K2HfPoO6 (space group Fm-3m, no. 225), neutral K vacancy (V(K)), vs. pure elements, 30 atoms/cell; SCAN+rVV10 (remark: doubtful: it includes the strain energy of another functional's geometry); formation energy E_f 5.4 eV
CaSc4Se5 (space group C2/m, no. 12), neutral Se vacancy (V(Se)) (next to 6 Sc), vs. pure elements, 30 atoms/cell; r²SCAN (remark: doubtful: it includes the strain energy of another functional's geometry); formation energy E_f 4.2 eV
W3Mo13 (space group Amm2), neutral Mo-on-W antisite (next to 7 Mo and 1 W), 32-atom cell, Mo-rich; LDA (remark: doubtful: it includes the strain energy of another functional's geometry); formation energy E_f 0.1 eV
V (space group Pm-3n, no. 223), neutral O interstitial (O(i)), vs. pure elements, 32 atoms/cell; LDA (remark: doubtful: it includes the strain energy of another functional's geometry); formation energy E_f -4.8 eV
InAl4P4As (space group R3m, no. 160), neutral In vacancy (V(In)), vs. pure elements, 40 atoms/cell; GGA-PBEsol (remark: doubtful); formation energy E_f 3.7 eV
AuSn2Sb (space group R3m, no. 160), neutral Sn vacancy (V(Sn)) (site 1 of 2), vs. pure elements, 28 atoms/cell; HSE06 (remark: doubtful: it includes the strain energy of another functional's geometry); formation energy E_f 0.1 eV
Hf3Ti4TaN8 (space group R-3m, no. 166), neutral Ti on the Hf site (Ti(Hf)), vs. pure elements, 32 atoms/cell; PET-OMat-S (machine-learned potential); formation energy E_f 0.0 eV
K2ThSnSe4 (space group P2/m, no. 10), neutral Th vacancy (V(Th)), vs. pure elements, 32 atoms/cell; GGA-PBEsol; formation energy E_f 6.8 eV
In8As7Sb (space group P-4m2, no. 115), neutral As on the In site (As(In)) (next to 3 As and 1 Sb), vs. pure elements, 32 atoms/cell; HSE06 (remark: doubtful: it includes the strain energy of another functional's geometry); formation energy E_f 1.9 eV
Ca2N (space group R-3m, no. 166), neutral N vacancy (V(N)), N-rich environment, 36 atoms per supercell; r²SCAN; formation energy E_f 2.8 eV
ScTiIr (space group P31m), neutral Sc vacancy, 27-atom cell, from the pure elements; rev-vdW-DF2 (remark: doubtful: it includes the strain energy of another functional's geometry); formation energy E_f 3.6 eV
Sr2CaSbBr3 (space group P4/mmm, no. 123), neutral Ca vacancy (V(Ca)), vs. pure elements, 28 atoms/cell; MACE-MPA-0 (machine-learned potential); formation energy E_f 2.2 eV
Ti12PtIn3 (space group P4/mmm, no. 123), neutral Ti vacancy (V(Ti)) (site 2 of 5), vs. pure elements, 32 atoms/cell; r²SCAN; formation energy E_f 1.7 eV
Ti2W2N3 (space group I4/mmm, no. 139), neutral W self-interstitial (W(i)), vs. pure elements, 35 atoms/cell; SevenNet-l3i5 (machine-learned potential); formation energy E_f 5.2 eV
Ca3Ag2Al9 (space group C2/m), neutral N interstitial, 28-atom cell, from the pure elements; optB88-vdW (remark: doubtful: it includes the strain energy of another functional's geometry); formation energy E_f -1.4 eV
PtAgCu6 (space group P4/mmm), neutral Pt-on-Ag antisite, 32-atom cell, from the pure elements; HSE06 (remark: doubtful: it includes the strain energy of another functional's geometry); formation energy E_f -1.1 eV
KMgAuSe2 (space group P2/c), neutral Mg vacancy, 30-atom cell, from the pure elements; r²SCAN; formation energy E_f 4.1 eV
TaW2MoSe8 (space group P-6m2, no. 187), neutral Li interstitial (Li(i)), vs. pure elements, 36 atoms/cell; optB88-vdW (remark: doubtful: it includes the strain energy of another functional's geometry); formation energy E_f -0.3 eV
La2Cu4AlSn3 (space group P-4m2), neutral Al-on-La antisite, 30-atom cell, from the pure elements; r2SCAN+SOC; formation energy E_f 4.0 eV
Ga3AlN2As2 (space group Cm, no. 8), neutral As on the Ga site (As(Ga)) (site 2 of 3), vs. pure elements, 32 atoms/cell; MACE-MPA-0 (machine-learned potential); formation energy E_f 1.4 eV
MgGeP2O8 (space group C2/m, no. 12), neutral Mg on the Ge site (Mg(Ge)), vs. pure elements, 48 atoms/cell; PET-OMat-S (machine-learned potential); formation energy E_f 0.4 eV
TaNb14Rh (space group P4/mmm, no. 123), neutral Ta on the Nb site (Ta(Nb)) (site 4 of 5), vs. pure elements, 32 atoms/cell; r²SCAN; formation energy E_f 0.1 eV
HfNi11P (space group C2/m, no. 12), neutral Ni vacancy (V(Ni)) (next to 2 Hf, 9 Ni and 1 P), vs. pure elements, 26 atoms/cell; HSE06 (remark: doubtful: it includes the strain energy of another functional's geometry); formation energy E_f 0.8 eV
Ti11Sb5 (space group C2, no. 5), neutral B interstitial (B(i)), Sb-rich environment, 32 atoms per supercell; HSE06 (remark: doubtful: it includes the strain energy of another functional's geometry); formation energy E_f 1.2 eV
MgCd4Se2Te3 (space group Cm, no. 8), neutral Se on the Te site (Se(Te)) (next to 3 Cd and 1 Mg), vs. pure elements, 30 atoms/cell; r²SCAN; formation energy E_f -0.4 eV
Ta3Pd7Au2 (space group I4/mmm), neutral Ta vacancy (next to 12 Pd), 24-atom cell, from the pure elements; r²SCAN; formation energy E_f 3.2 eV
Hf4SiN3 (space group P6_3/mmc, no. 194), neutral He interstitial (He(i)), vs. pure elements, 64 atoms/cell; PET-MAD-S 1.6 (machine-learned potential); formation energy E_f 2.4 eV
Zn3Sn2O7 (space group Cmc21), neutral H interstitial, 48-atom cell, from the pure elements; optB88-vdW (remark: doubtful: it includes the strain energy of another functional's geometry); formation energy E_f 0.7 eV
IrRhNiAl3 (space group P3m1, no. 156), neutral Ni vacancy (V(Ni)), vs. pure elements, 36 atoms/cell; LDA (remark: doubtful: it includes the strain energy of another functional's geometry); formation energy E_f 0.9 eV
Y2PtSi (space group Amm2), neutral Si vacancy, 24-atom cell, from the pure elements; GAM (remark: doubtful: it includes the strain energy of another functional's geometry); formation energy E_f 1.5 eV
ScZr3Sn2 (space group P-4m2, no. 115), neutral Sn vacancy (V(Sn)), vs. pure elements, 24 atoms/cell; HSE06 (remark: doubtful: it includes the strain energy of another functional's geometry); formation energy E_f 4.2 eV
InGa6AlN8 (space group P3m1, no. 156), neutral Ga vacancy (V(Ga)) (site 2 of 6), vs. pure elements, 48 atoms/cell; r2SCAN+D4; formation energy E_f 7.4 eV